DFT results

We ran r²SCAN+rVV10 with HSE06 band edges on Cc copper germanium selenide (010) with a Fd-3m silicon(110) overlayer and found that its hole barrier from Si into Cu2GeSe3 is -0.412 eV and its electron barrier from Cu2GeSe3 into Si is 0.220 eV.

We ran r²SCAN+rVV10 with HSE06 band edges on Fm-3m titanium carbide (100)/F-43m silver iodide (100) (remark: this method failed a lab check: a barrier's change between two metals on one substrate) and found that its electron injection barrier is 1.64 eV and its hole injection barrier is 0.636 eV.

When Fd-3m silicon(111) covered by P21/c germanium disulfide (001) is calculated with r²SCAN+rVV10, the shortest distance across the interface is 2.11 Å.

When Ca4As2O (I-42d) is calculated with r²SCAN+rVV10, the formation enthalpy is -1.8 eV per atom.

We ran r²SCAN+rVV10 on C2/m magnesium molybdate (010) covered by Fm-3m copper(110) (remark: this method failed a lab check: work of separation) and found that its work of separation is 0.467 J m⁻².

When C2/m aluminum niobate (110) covered by Fm-3m niobium nitride (100) is calculated with r²SCAN+rVV10, the shortest distance across the interface is 2.13 Å and the interface dipole Δ is -1.33 eV.

We ran r²SCAN+rVV10 on R-3m sodium lutetium sulfide (10-14) covered by Fm-3m copper(100), lattice match 3 and found that its shortest distance across the interface is 2.49 Å and its interface dipole Δ is 1.35 eV.

When I4/mmm Mn2Au(001) on P2/c LuTaO4(11-1) is calculated with r²SCAN+rVV10 (remark: this method failed a lab check: work of separation), the work of separation is 1.14 J m⁻².

When I4/mmm bismuth oxyselenide (101) covered by Cmcm SrSn(111) is calculated with r²SCAN+rVV10 (remark: this method failed a lab check: work of separation), the work of separation is 1.03 J m⁻².

We ran r²SCAN+rVV10 on P63/mmc ruthenium(10-10) covered by Fm-3m holmium arsenide (100) and found that its work of separation is 3.21 J m⁻², its shortest distance across the interface is 2.38 Å and its contact potential difference (CPD) is -0.863 eV.

We ran r²SCAN+rVV10 on I41/amd titanium dioxide (112) covered by P4/mmm CoPt(001) and found that its shortest distance across the interface is 1.91 Å and its interface dipole Δ is -1.12 eV.

We ran r²SCAN+rVV10 with HSE06 band edges on I4/mmm Ba2ZnN2(101) with a F-43m aluminum arsenide (110) overlayer, lattice match 3 and found that its hole barrier from AlAs into Ba2ZnN2 is -1.11 eV and its electron barrier from Ba2ZnN2 into AlAs is -0.315 eV.

When F-43m aluminum phosphide (100) covered by Pm-3m YZn(100) is calculated with r²SCAN+rVV10, the shortest distance across the interface is 2.57 Å and the interface dipole Δ is -2.61 eV.

When hexagonal Ba3KN (P63/mmc, hexagonal) is calculated with r²SCAN, the maximum atomic magnetic moment μ_max is 0.06 Bohr magnetons, the μ0M is 0.00 T and the modulus of the electron spin polarization P(EF) is 0.00 %.

When Fm-3m MgO(100) on F-43m HfPdSn(100) is calculated with r²SCAN+rVV10 with HSE06 band edges, the hole barrier from MgO into HfPdSn is -2.89 eV and the electron barrier from HfPdSn into MgO is 3.22 eV.

We ran r²SCAN+rVV10 on cubic AlV6Ge (Pm-3, cubic) and found that its formation enthalpy is -0.3 eV per atom.